When KSbSe2 [P2/c] (-4.5% (100) biaxial strain) is calculated with HSE06@PBE, the computed smallest direct gap is 1.660 eV. We ran PET-OMat-S (machine-learned potential) on ordered In0.125Al0.875 [P4/mmm] and found that its volume is 17.9 Å³ per atom. When Li2GeMoO6 [R-3] (shear strain of +3% between the [11-20] and [1-100] directions) is calculated with optB88-vdW, the computed smallest direct gap is 2.322 eV. We ran DFT-PBE on TiTaSi4 [F222] and found that its density of states within about 0.2 eV of the Fermi energy is 0.261 states/eV per atom. We ran DFT-PBEsol on Co2PtSi6 [Immm] (-0.75% (100) biaxial strain) and found that its a is 3.840 angstrom, its lattice constant b is 5.552 angstrom, its lattice parameter c is 11.34 angstrom, its crystallographic density Dx is 6.615 g cm⁻³, its mean nearest-neighbour distance is 2.314 angstrom and its smallest first-neighbour distance of silicon is 2.288 angstrom. We ran r2SCAN+rVV10 on GaTaC2 [R3m] (in the GaVC2 lattice) and found that its computed band gap is 0.65 eV. When NaLiMg2F6 [Amm2] (at 5 GPa) is calculated with MS2, the electron band mass is 0.57 m_e. We ran DFT-PBEsol on ZnInAlO4 [Imma] and found that its static dielectric constant ε0 is 11.3. We ran optB88-vdW on a sheet of GeBi2Se2Te2 (+1% uniaxial strain in its plane, at right angles to a shortest lattice vector) and found that its computed band gap is 0.00 eV. We ran GFN1-xTB (tight binding) on ordered AlP0.375As0.625 [R3m] and found that its shear modulus (VRH average) is 31.45 GPa, its E_Hill is 81.78 GPa, its elastic tensor component C11 is 118.1 GPa, its elastic tensor component C12 is 47.39 GPa, its elastic tensor component C13 is 39.29 GPa and its elastic tensor component C33 is 126.2 GPa. We ran DFT-PBEsol on alpha-quartz silicon dioxide [P3_221] (-2% (0001) biaxial strain) and found that its E_strained − E_unstrained is 3.349 meV per atom and its average in-plane stress (tensile positive) is -1.691 GPa. When marcasite-type ruthenium ditelluride ([100] axis strained uniaxially by +1.2%) is calculated with DFT-PBE, the d_max from Te to its first coordination shell is 2.952 angstrom and the mean transverse strain ε_trans is -0.327 %. We ran DFT-PBEsol on Ag3Cu3In2 [Pmm2] ([100] axis strained uniaxially by -1%) and found that its a is 2.883 angstrom, its lattice constant b is 8.520 angstrom, its lattice parameter c is 5.376 angstrom, its crystallographic density Dx is 9.353 g cm⁻³, its mean nearest-neighbour distance is 2.652 angstrom and its smallest first-neighbour distance of silver is 2.604 angstrom. When KScSn2O6 [Amm2] is calculated with MACE-MPA-0+D3(BJ) (machine-learned potential), the volume is 13.6 Å³ per atom. We ran GFN1-xTB (tight binding) on ordered MoS1.5Se0.5 [P-3m1] (P-3m1 ordered phase, 5% dissimilar pairs) (remark: doubtful: it relaxed to a cell whose proportions differ from the given one's by over 8%) and found that its volume is 18.5 Å³ per atom. We ran DFT-PBE on Nb3V3Fe5Zn [R3m] and found that its largest atomic spin magnetic moment is 1.780 μB. We ran rigid-ion Morse (force field) on TiSn3O8 [Immm] ([100] axis strained uniaxially by -4.5%) and found that its volume is 11.3 Å³ per atom. We ran DFT (r2SCAN) on Sr3SeTe2 [P-6m2] and found that its volume is 35.7 Å³ per atom. We ran DFT-PBE on Ti2PdPtSi4 [Pm] (on the lattice of Ti2PdNiSi4) and found that its computed band gap is 0.00 eV. When SnSiO4 [F-43m] is calculated with r2SCAN+D3(BJ)-ATM (remark: without LO-TO splitting), the highest-frequency Γ mode without LO–TO splitting is 1113 cm⁻¹. When Co6HfZr2Si6 [C2/m] is calculated with DFT-PBEsol, the density of states within about 0.4 eV of the Fermi energy is 0.567 states/eV per atom. When L10 CoPd is calculated with WC, the volume is 12.8 Å³ per atom. We ran DFT-PBEsol on Zr3Nb2O10 [C2/m] and found that its ΔEf is -3.08 eV per atom. We ran PET-OMat-S (machine-learned potential) on FeCoPdMn [Pmmm] and found that its volume is 13.4 Å³ per atom.